DFT results

PBEsol on r²SCAN+rVV10 geometries predicts that a free-standing (001) slab of monoclinic (P21/c) ZrO2 with 6 cation layers (2×1 cell, bare, doped with 2 Sc for Zr and 1 O vacancy per 54 Å² cell, dopants in the outermost cation layer) (remark: not checked against measurements) has a ΔE_sol for host + bixbyite Sc2O3 → Sc-doped host + monoclinic ZrO2 of -0.037 eV per Sc and an E_vac offset change vs. undoped film (dopant-side face − far face) of -0.69 eV. PBEsol on r²SCAN+rVV10 geometries predicts that a free-standing (100) nanosheet of β-Ga2O3 (C2/m) containing 6 layers of cations (indexed on a 12.2 × 3.0 × 5.8 Å cell, 2×1 cell, bare, doped with 1 Sc for Ga per 35 Å² cell, dopants in the second cation layer) (remark: not checked against measurements) has a solution energy (taking up bixbyite Sc2O3 and giving off β-Ga2O3) of 0.267 eV per Sc and an E_vac offset change vs. undoped film (dopant-side face − far face) of -0.17 eV.